Compound & System & Functional & Remark & E$_{mix}$ (reference: Ga$_{2}$SeS and Al$_{2}$SeS sheets of the same type) [meV/atom] \\
\hline
Al$_{2}$Ga$_{4}$S$_{3}$Se$_{3}$ & two-dimensional (2D) nanosheet & HSEsol & doubtful: it includes the strain energy of another functional's geometry & 1.050 \\
AlGaSSe & two-dimensional (2D) nanosheet & HSE06 & doubtful: it includes the strain energy of another functional's geometry & -27.65 \\
Al$_{5}$GaS$_{3}$Se$_{3}$ & two-dimensional (2D) nanosheet & RPBE & doubtful: it includes the strain energy of another functional's geometry & 3.806 \\
Al4Ga2Se3S3 & sheet & r²SCAN & doubtful: it includes the strain energy of another functional's geometry & -2.538 \\